First-principles data

DFT-LDA predicts that GdAlO3 crystallized in a perovskite lattice (Pnma structure fully optimized at 0 GPa, pseudocubic axes chosen so that a ≤ b ≤ c) (remark: not checked against measurements) has a mean bond angle at the anions that join octahedra of 154.5 degrees and a largest deviation of a cell angle from 90° of 1.0 degrees.

PBEsol ΔSCF on r2SCAN geometries predicts that Sn on Si's site next to interstitial F in diamond cubic Si in Fd-3m (charge -1, atom: F with 1 Si at 1.82 Å, part of the defect) (remark: such values missed their lab check, which had only other elements; one k-point can split like atoms by about 0.3 eV) has a core-level F 1s binding-energy shift (relative to interstitial F at charge +1) of -3.97 eV.

RPBE predicts that diffusion of the interstitial N in bulk CsCl-type RuAl (remark: not checked against measurements) has a migration barrier of 1.64 eV.

PBE0-D3(BJ)//ωB97X-D3(BJ) gives the gas-phase dissociation ZrCl4(SMe2) → ZrCl4 + Me2S (remark: not checked against measurements) a bond dissociation energy at 0 K of 0.80 eV.